Simulation summary

Formula  Case  Functional  Remark  Result
hydroxylated monoclinic ZrO$_{2}$(-111) surface (4.5 bridging OH/nm²)  C atom (in C11H19O2; bonded to 4 C; one of 2 alike) of reacted 2,2,6,6-tetramethyl-3,5-heptanedione (enol) (split into C11H19O2 (on Zr) and H (on O)), at a coverage of 0.56/nm²  r2SCAN ΔSCF on r2SCAN+rVV10 geometries  its lab check passed, but had no case like this; other products may be lower  E$_{B}$(C 1s) (adsorbate-free surface E$_{vac}$ = 0, calibrated to one experimental line) 290.15 eV
uncovered (110) face of molybdenum  C atom (bonded to H, 2 C and Mo; one of 4 alike) of intact adsorbed Mo(C6H6)2, at a coverage of 0.89/nm²  PBEsol ΔSCF on r2SCAN+rVV10 geometries  its lab check passed, but had no case like this; partly dissociated, with a bond stretched by over 18%  E$_{B}$(C 1s) (E$_{F}$ = 0, calibrated to one experimental line) 284.14 eV
fluorinated monoclinic HfO2(001), with 7.6 bridging F per nm²  C atom (bonded to 3 H and C) of intact adsorbed EtSH, coverage 0.95 per nm²  r2SCAN ΔSCF on r2SCAN+rVV10 geometries  its lab check passed, but had no case like this; one of several forms of this termination; the surface is metastable, as it has a lower form  E$_{B}$(C 1s) (adsorbate-free surface E$_{vac}$ = 0, calibrated to one experimental line) 290.72 eV
hydroxyl-covered (0001) face of alpha-Al$_{2}$O$_{3}$ bearing 15.3 bridged OH groups per square nanometre  C atom (in a molecule with no bond to the surface; bonded to 3 H and C; one of 2 alike) of intact adsorbed tricarbonyl(2,3-dimethylbutadiene)ruthenium, at a coverage of 0.73/nm²  r2SCAN ΔSCF on r2SCAN+rVV10 geometries  its lab check passed, but had no case like this  E$_{B}$(C 1s) (adsorbate-free surface E$_{vac}$ = 0, calibrated to one experimental line) 289.25 eV
uncovered (0001) face of cobalt  C atom (bonded to H and 2 C, and to Co of the surface) of intact adsorbed MgCp2, at a coverage of 1.19/nm²  PBEsol ΔSCF on r2SCAN+rVV10 geometries  its lab check passed, but had no case like this; partly dissociated, with a bond stretched by over 18%; at best metastable, as a reacted form is lower  E$_{B}$(C 1s) (E$_{F}$ = 0, calibrated to one experimental line) 284.53 eV
bare β-Ga2O3(010)  C atom (bonded to 2 O and C, and to O of the surface) of intact adsorbed acetic acid, coverage 0.73 per nm²  r2SCAN ΔSCF on r2SCAN+rVV10 geometries  its lab check passed, but had no case like this; the surface is metastable, as it has a lower form; at best metastable, as a reacted form is lower; a bond of the surface opens  E$_{B}$(C 1s) (adsorbate-free surface E$_{vac}$ = 0, calibrated to one experimental line) 294.73 eV
clean GaN(10-10) slab  C atom (bonded to O and W, and to N of the surface) of intact adsorbed W(CO)6, at a coverage of 1.01/nm²  PBEsol ΔSCF on r2SCAN+rVV10 geometries  its lab check passed, but had no case like this; at best metastable, as a reacted form is lower; less sure, as electrons probably drifted into a level that the hole pulls down  E$_{B}$(C 1s) (adsorbate-free surface E$_{vac}$ = 0, calibrated to one experimental line) 291.84 eV
Cl-terminated Si(100)-(2×1) (one Cl per dimer atom)  C atom (in C13H17HfO; bonded to H, 2 C and Hf; one of 8 alike) of reacted Hf(MeCp)2Me(OMe) (split into C13H17ClHfO (with Cl from the slab, with no bond to the surface) and CH3 (on Si)), at a coverage of 0.42/nm²  PBEsol ΔSCF on r2SCAN+rVV10 geometries  its lab check passed, but had no case like this; other products may be lower  E$_{B}$(C 1s) (adsorbate-free surface E$_{vac}$ = 0, calibrated to one experimental line) 289.42 eV
clean anatase TiO$_{2}$(101)  C atom (bonded to 2 H, C and S) of intact adsorbed BuSH, at a coverage of 0.86/nm²  PBEsol ΔSCF on r2SCAN+rVV10 geometries  its lab check passed, but had no case like this  E$_{B}$(C 1s) (adsorbate-free surface E$_{vac}$ = 0, calibrated to one experimental line) 290.87 eV
bare zinc-blende ZnS(110)  C atom (bonded to 3 H and N; one of 2 alike) of intact adsorbed SiMe3(NMe2), coverage 0.82 per nm²  PBEsol ΔSCF on r2SCAN+rVV10 geometries  its lab check passed, but had no case like this  E$_{B}$(C 1s) (adsorbate-free surface E$_{vac}$ = 0, calibrated to one experimental line) 290.86 eV
α-cristobalite SiO$_{2}$(101) with OSiMe3 and OH coverages of 2.4 and 2.4 nm⁻²  C atom (in COS; bonded to O and S, and to C of the surface) of reacted COS (turned into C2H3OS (with CH3 from the slab, on Si)), at a coverage of 0.61/nm²  r2SCAN ΔSCF on r2SCAN+rVV10 geometries  its lab check passed, but had no case like this; one of several forms of this termination; other products may be lower; less sure, as electrons probably drifted into a level that the hole pulls down  E$_{B}$(C 1s) (adsorbate-free surface E$_{vac}$ = 0, calibrated to one experimental line) 292.66 eV
NiSi(010) (clean surface, Pnma indexing, b = shortest axis)  C atom (in C2H6Pt; bonded to 3 H and Pt) of reacted Pt(MeCp)Me3 (split into C2H6Pt (on Ni and Si), C6H7 (on Ni and Si) and CH3 (on Si)), at a coverage of 0.89/nm²  PBEsol ΔSCF on r2SCAN+rVV10 geometries  its lab check passed, but had no case like this; the thin slab distorts; the surface is metastable, as it has a lower form; other products may be lower  E$_{B}$(C 1s) (E$_{F}$ = 0, calibrated to one experimental line) 283.53 eV
fluorinated wurtzite ZnO(10-10), with 11.9 F per nm²  C atom (bonded to 3 H and C; one of 2 alike) of intact adsorbed iPrOH, coverage 0.75 per nm²  PBEsol ΔSCF on r2SCAN+rVV10 geometries  its lab check passed, but had no case like this; the surface is metastable, as it has a lower form; a bond of the surface opens  E$_{B}$(C 1s) (adsorbate-free surface E$_{vac}$ = 0, calibrated to one experimental line) 290.94 eV
hydroxylated hexagonal La2O3(0001), with 10.0 OH per nm²  C atom (in C7H12HfNO; bonded to 3 H and N; one of 2 alike) of the adsorbed product of the step O-Hf(C5H5)(NMe2)2* + H2O → O-Hf(C5H5)(NMe2)(OH)* + HNMe2 (earlier: HfCp(NMe2)3 binds at O-H and loses NMe2 as HNMe2), coverage 0.83 per nm²  r2SCAN ΔSCF on r2SCAN+rVV10 geometries  its lab check passed, but had no case like this; one of several forms of this termination; the surface is metastable, as it has a lower form; the product may have lower forms; a little less sure, as it converged slowly  E$_{B}$(C 1s) (adsorbate-free surface E$_{vac}$ = 0, calibrated to one experimental line) 289.26 eV
bare β-Si3N4(0001)  C atom (in C2H5; bonded to 3 H and C; one of 3 alike) of reacted AlEt3 (split into Al (on N) and 3 × C2H5 (on Si)), coverage 0.67 per nm²  r2SCAN ΔSCF on r2SCAN+rVV10 geometries  its lab check passed, but had no case like this; the surface is metastable, as it has a lower form; other products may be lower  E$_{B}$(C 1s) (adsorbate-free surface E$_{vac}$ = 0, calibrated to one experimental line) 289.77 eV
uncovered (111) face of copper  C atom (bonded to O and Co, and to Cu of the surface; one of 2 alike) of intact adsorbed Co(CO)3(NO), at a coverage of 1.14/nm²  r2SCAN ΔSCF on r2SCAN+rVV10 geometries  its lab check passed, but had no case like this  E$_{B}$(C 1s) (E$_{F}$ = 0, calibrated to one experimental line) 286.11 eV